Computed values

| Crystal | Case | Theory | Remark | Activation energy relative to the separately adsorbed reactants [eV] |
|---|---|---|---|---|
| reaction Ru(MeCp)* + H* → Ru* + MeCpH* on Ru(0001) | MeCpH: 1-methylcyclopentadiene | RPBE//rev-vdW-DF2 | the path may rise further; only an estimate, as no saddle converged | 1.92 |
| Mo(110) surface reaction step N(CH3)2(s) + N2H4(s) → HN(CH3)2(s) + NH2NH(s), with (s) denoting an adsorbed surface species | - | r²SCAN+rVV10//rev-vdW-DF2 | the same calculation in rev-vdW-DF2 missed its lab check | 0.63 |
| reaction MoOCl4* + SiH3* → MoOCl3* + SiH3Cl* on Mo/Si-terminated tetragonal MoSi2(110) | - | optB88-vdW//rev-vdW-DF2 | the same calculation in rev-vdW-DF2 missed its lab check; the barrier may be too low, as DFT didn't follow the whole path | 0.32 |
| step from cyclo[CCCH2CHCHCHCH2CH]* and O* (initial state) to cyclo[CCCH2CHCHCCH2CH]* and OH* (final state) on the Rh(111) facet | - | optB88-vdW//rev-vdW-DF2 | the same calculation in rev-vdW-DF2 missed its lab check | 1.52 |
| the reaction CH3C(N)NC(CH2)O* + O* → CH3C(N)NC(CH)O* + OH* on Cu(111) | - | optB88-vdW//rev-vdW-DF2 | the same calculation in rev-vdW-DF2 missed its lab check | 1.26 |
| reaction Co(acac)* + H* → Co* + Hacac* on Co(0001) | Hacac: acetylacetone (enol), acac: acetylacetonate | RPBE//rev-vdW-DF2 | only an estimate, as no saddle converged | 1.26 |
| surface reaction CCHCH2CCCHCHC* + O* ⟶ CCHCHCCCH2CC* + OH* on the Ir(211) slab | - | optB88-vdW//rev-vdW-DF2 | the same calculation in rev-vdW-DF2 missed its lab check | 1.97 |
| AlI* + H* → Al* + HI* on Al/Rh-terminated RhAl(110) | - | optB88-vdW//rev-vdW-DF2 | the same calculation in rev-vdW-DF2 missed its lab check; probably too high; only an estimate, as no saddle converged | 2.35 |
| reaction Ti(CH3CH(CH2)CH3)CpCl2* + H* → TiCpCl2* + CH3CH(CH3)CH3* on Al-terminated γ-TiAl(110) | - | RPBE//rev-vdW-DF2 | the barrier may be far too high, as the path may not begin at the reactant's lowest pose | 1.17 |
| reaction NH* + O* → OH* + N* on N-terminated ε-TaN(10-11) | - | rev-vdW-DF2 | this method missed its lab check; a much lower path may exist | 2.12 |
| the reaction H2O* + O* → 2 OH* on Al-terminated θ-CuAl2(001) | - | optB88-vdW//rev-vdW-DF2 | the same calculation in rev-vdW-DF2 missed its lab check | 0.02 |
| surface reaction Sc(C2H5)I2(ads) + H(ads) → ScI2(ads) + C2H6(ads) on Al/Sc-terminated Al3Sc(111) | - | rev-vdW-DF2 | this method missed its lab check; the saddle is only one stage's, and another may be higher; DFT didn't follow the whole path | 0.75 |